{"formula": "FeCoNi2", "sg": "P4mm", "case": "(110) surface, 5.2 Å film", "xc": "GGA-PBEsol", "⟨d_NN⟩ [angstrom]": 2.413, "separation of the film's two opposite outermost atomic planes [angstrom]": 3.506, "shortest interatomic contact [angstrom]": 2.392}
{"formula": "ilmenite-type manganese metagermanate", "case": "gold dopant on a manganese site, 1 out of 8", "xc": "r²SCAN", "lattice parameter along the a axis [angstrom]": 5.029, "c-axis lattice parameter [angstrom]": 14.47, "average distance from the dopant site to its 6 nearest neighbors [angstrom]": 2.373, "relative variation of the volume per atom [%]": 1.206}
{"formula": "RuCoSi₂", "case": "film with its surfaces parallel to the (001) planes, ~9 Å thick", "xc": "GGA-PBE", "work function [eV]": 4.5}
{"formula": "BiSbSe3", "sg": "Cc", "xc": "rSCAN", "calculated energy band gap [eV]": 0.4}